* MgCu3Zn9 (No. 2), neutral Mg-on-Cu antisite defect (next to 2 Cu and 8 Zn), 26-atom cell, from the pure elements: hybrid DFT (HSE06) (remark: doubtful: it includes the strain energy of another functional's geometry) defect formation energy 1.14 eV
* Y4ScCu5 (No. 123): DFT-PBEsol lowest optical phonon frequency at Γ (imaginary shown as negative) 48.40 cm⁻¹
* Ba2CuO4 (I4/mmm): WC density of states within about 0.2 eV of the Fermi energy 0.625 states/eV per atom
* Pd5Au4Bi (P4/mmm), (110) surface, 7.1 Å film: DFT (r2SCAN) calculated band gap 0.00 eV
* Hf4VS9Te (No. 156), neutral vacancy on the Hf sublattice (site 3 of 4), 45-atom cell, from the pure elements: r2SCAN+D3(BJ) (remark: doubtful: the cells may differ in a second way, such as a distortion that only some of them made, so their differences needn't come from the stated change) defect formation energy 7.97 eV
* ferroelectric RbH2PO4 (No. 43), S replacing O (next to 1 H and 1 P), 1 in 16: hybrid DFT (HSE06) substitutional energy 3.09 eV
* La8Bi2AsP3Te2 (C2/m): hybrid DFT (HSE06) isotropic aggregate VS 2.443 km s⁻¹, θD from the mean sound velocity 256.3 K
* ordered Rb0.5Na2.5As (No. 71), (010) facet, 13.4 Å film: DFT-PBEsol E_vac − E_VBM 2.61 eV
* SrNi4O8 (No. 166): DFT-PBEsol density of states within about 0.4 eV of the Fermi energy 0.647 states/eV per atom, spin polarization near the Fermi level 45.24 %, maximum atom-resolved spin moment 0.994 μ_B
* Ca2CuFeO3S (No. 129), (100) facet, 9.4 Å film: DFT-PBEsol density of states within about 0.2 eV of the Fermi energy 0.274 states/eV per atom, spin polarization near the Fermi level -66.18 %, maximum atom-resolved spin moment 3.522 μ_B
* Rh2Pt (No. 139), neutral vacancy on the Rh sublattice, 27-atom cell, Pt-rich: MS1 (remark: doubtful: it includes the strain energy of another functional's geometry) defect formation energy 1.65 eV
* BaZn2Al5 (No. 71), (100) facet, 8.5 Å film: hybrid DFT (HSE06) work function 3.67 eV